DFT results

AuAg5 (P-62m, #189); r2SCAN; interband ε2 averaged over 800–2500 nm 12
Ti2SbSe6 (C2/m, #12); r2SCAN+rVV10; interband ε2 averaged over 800–2500 nm 15
Ag7Cu (P4/mmm, #123); r2SCAN; E_f 0.0 eV/atom
Ir4Zr3Li (I4/mmm, #139); r2SCAN; lithium electric field gradient (Vzz) -0.04 ×10²¹ V/m²
MnLiOTe (Pmma, #51); r2SCAN; net spin moment 0.0 μB per atom
PdTl2ICl3 (Amm2, #38); r2SCAN+rVV10 shifted to the HSE06 gap; refractive index along the a axis at 589 nm 2.07; refractive index along the b axis at 589 nm 2.34; real part of the refractive index for E ∥ c at 589 nm 2.32
PaCeTe4 (Imm2, #44); r2SCAN+rVV10; mean atomic volume 31 Å3/atom
In3Pt (Pnma, #62); r2SCAN; density of states at the Fermi level 0.28 per eV per atom
ScPt2Zn (I4/mmm); r2SCAN; plasma energy ħω_p 5.55 eV; root mean square (RMS) electron velocity on the Fermi surface 8.30 ×10⁵ m/s; product of resistivity and mean free path 13.5 ×10⁻¹⁶ Ω m²; min. plasma freq. 3.71 eV; ħω_p (max) 8.05 eV; resistivity–mean free path product along the best axis 6.40 ×10⁻¹⁶ Ω m²
Cu6YSi2 (P4/mmm, #123); r2SCAN; reflectance at 450 nm 46 %; reflectance at 550 nm 52 %; reflectance at 633 nm 63 %; reflectance at 650 nm 64 %
Au3Ag2Pd (Fddd, #70); r2SCAN; interband ε2 averaged over 800–2500 nm 18
RhPtSn4 (P4/mmm), 119Sn Mössbauer spectrum; r2SCAN; Sn IS vs. CaSnO3 or SnO2 1.90 mm/s; nuclear quadrupole splitting of Sn 0.46 mm/s; tin electric field gradient (Vzz) -4.96 ×10²¹ V/m²; asymmetry parameter of the electric field gradient at Sn 0.88
LaTiPt2Al (I-4m2); r2SCAN; size of the Ti NMR quadrupolar coupling CQ 13.8 MHz; highest Ti NQR frequency 2.95 MHz; aluminum electric field gradient (Vzz) 0.53 ×10²¹ V/m²; asymmetry parameter of the electric field gradient at Al 0.00; size of the Al NMR quadrupolar coupling CQ 1.87 MHz; highest Al NQR frequency 0.561 MHz
BiSb3Te3S3 (Cm, #8); r2SCAN+rVV10; average Bader charge of Bi 0.99 e; average Bader charge of Sb 0.94 e; average Bader charge of Te -0.37 e; average Bader charge of S -0.89 e
RhAgF5 (C2/c, #15); r2SCAN shifted to the HSE06 gap; calculated absorption onset relative to the band gap 0.02 eV; lowest photon energy with direct absorption coefficient α_dir ≥ 10 μm⁻¹ 1.03 eV; α_direct at λ = 589 nm 6.0 per μm; limiting efficiency of a 0.5-micrometre-thick solar cell based on the direct absorption spectrum 30.8 %
Ga2In3Co2Hf4 (P2/m, #10); r2SCAN; mean atomic volume 19 Å3/atom
C8H15AlN4O8P2 (P-1, #2); HSE06; calculated lowest direct bandgap 5.77 eV; calculated band gap including spin-orbit coupling 5.78 eV
GaSc3N (Pm-3m, #221); r2SCAN; orbital-resolved DOS at EF for Sc 3d (eV⁻¹ per Sc atom) 0.69; orbital-resolved DOS at EF for Ga 4s (eV⁻¹ per Ga atom) 0.00; orbital-resolved DOS at EF for Ga 4p (eV⁻¹ per Ga atom) 0.006; orbital-resolved DOS at EF for N 2p (eV⁻¹ per N atom) 0.023
Mg2CaAsN (P4/mmm, #123); r2SCAN; bulk-to-shear modulus ratio 1.19; speed of sound (longitudinal) 7.12 km/s; S-wave velocity VS 4.49 km/s; average sound velocity 4.94 km/s; Debye temperature θD 571 K; theoretical minimum κL 1.4 W/(m K)
PtPdNbTa (P4mm, #99); r2SCAN; second-order elastic constant C11 266 GPa; second-order elastic constant C12 243 GPa; second-order elastic constant C13 169 GPa; second-order elastic constant C33 314 GPa; second-order elastic constant C44 115 GPa; second-order elastic constant C66 107 GPa
FeAgO3 (R-3, #148); HSE06; max. abs. magnetic moment per Fe atom (within atomic spheres) 3.84 μ_B; max. abs. magnetic moment per Ag atom (within atomic spheres) 0.66 μ_B; max. abs. magnetic moment per O atom (within atomic spheres) 0.18 μ_B
Pd2Rh5Cr (I4/mmm, #139); r2SCAN; orbital-resolved DOS at EF for Cr 3d (eV⁻¹ per Cr atom) 0.81; orbital-resolved DOS at EF for Rh 4d (eV⁻¹ per Rh atom) 1.09; orbital-resolved DOS at EF for Pd 4d (eV⁻¹ per Pd atom) 0.77
(H3O)FeMo2O8·2H2O (P1, #1); HSE06; calculated lowest direct bandgap 3.94 eV
LiCsCl2 (C2/c, #15); HSE06; calculated band gap 6.7 eV
Bi4Pd4Ba3 (Immm, #71); r2SCAN+rVV10; mean atomic volume 29 Å3/atom
AlNiY4 (F-43m, #216); r2SCAN; unscreened Drude ħω_p 1.61 eV; lowest plasmon energy 12.58 eV; solar absorptivity of the opaque material 43 %; luminous transmittance of a 10 nm thick film 22 %; interband ε2 averaged over 800–2500 nm 35
Co3Sb5As (P2/m, #10); r2SCAN; density of states at the Fermi level 0.29 per eV per atom
Ga9Mn2Ca (P6/mmm, #191); r2SCAN; imaginary dielectric function ε2 (interband only) at 3 eV 23; imaginary dielectric function ε2 (interband only) at 5 eV 9.4
PtPd3LaB (P6/mmm, #191); r2SCAN; maximum ρλ over the transport axes 48.7 ×10⁻¹⁶ Ω m²
Mn2ZnCs3Cl9 (R3m, #160); r2SCAN+U+rVV10; net spin moment 0.0 μB per atom
MnFeCrO4 (P4122); r2SCAN+U; mean atomic volume 11 Å3/atom
CuHfMg14 (Amm2, #38); r2SCAN; average Bader charge of Mg 0.65 e; average Bader charge of Hf -4.80 e; average Bader charge of Cu -2.97 e